First-principles data

SG4 gives Y3Au2Ga (110) in P4/mmm (10.0 Å thin film) an E_vac − E_F of 3.37 eV. PET-OMat-S (machine-learned potential) predicts that a neutral hafnium monovacancy (3-fold site) in Hf2Zr2N3 in R3m (28 atoms per supercell, pure elements as reference) has an E_f of 2.59 eV. PBEsol gives AuSbS2 (100) in P-1 (10.7 Å thin film) an ionisation energy of 5.71 eV. LDA predicts that a free-standing 2D crystal of WMoO6 in Pm (2-layer slab) (remark: doubtful) has an ionisation energy of 7.99 eV. r²SCAN predicts that CaYPt2 in P4/mmm has a volume of 21.1 Å3/atom. LDA gives Ti substituting for Sc (next to 10 Al and 3 Cu) in Sc2PdCuAl4 in Amm2 (1 in 8) (remark: doubtful: it includes the strain energy of another functional's geometry) a substitution energy of 0.87 eV. mTASK predicts that a substitutional selenium impurity at the beryllium site in orthorhombic beryllium silicon nitride in Pna21 (with 6.25% selenium) has a theoretical largest spacing between adjacent energy levels near the Fermi level of 2.935 eV and a theoretical HOMO-LUMO gap of 2.935 eV. PBEsol+DMFT predicts that a substitutional aluminum impurity at the silicon site in Fe5Si in P-3m1 (1/6 substitution) has a largest paramagnetic-state d-shell local moment at long times of 2.211 μB and a maximum equal-time d-shell moment of 2.537 μB.